According to ωB97X-D3(BJ), the gas-phase protolysis Hf(N(CH3)2)4 + CH3CH(CH3)OH → Hf(CH3CH(CH3)O)(N(CH3)2)3 + HN(CH3)2 has a new Hf–O bond length in the first product of 1.95 Å, a MBO(Hf–O) for the new bond in the first product of 1.01, a Hirshfeld partial charge on the Hf atom of the first product of 0.72 e, a new H–N bond length in the second product of 1.01 Å and a Mayer bond order between the newly bonded H and N atoms in the second product of 0.98.
According to B3LYP-D4/C-PCM, the third activated complex of the reaction in which an aqueous HF2⁻ ion breaks the hafnium–oxygen bond of the HfO2 model compound Hf(OH)F2-OHf(OH)3 (3 further explicit waters, etchant at 1 mol/L, a path on which the metal first binds the new group; at this point: Hf-O breaks) has an internuclear distance of the scissile Hf–O bond to the leaving group of 2.831 Å and a magnitude of the imaginary frequency ν‡ of 96 cm^-1.
At the ωB97X-D3(BJ) level, the exit-channel complex of the protolysis Hf(CH3O)4(g) + HCOOH(g) → Hf(CH3O)3(HCOO)(g) + CH3OH(g) (singlet) shows a d(Hf–O) for the bond broken by the reaction of 2.34 Å, a Mayer bond order of the reaction's scissile Hf–O bond of 0.34, a d(H–O) for the bond broken by the reaction of 3.40 Å, a Mayer bond order of the reaction's scissile H–O bond of 0.00, a distance between the Hf and O atoms that become bonded in the reaction of 2.27 Å and a Mayer bond order of the Hf–O bond formed in the reaction of 0.91.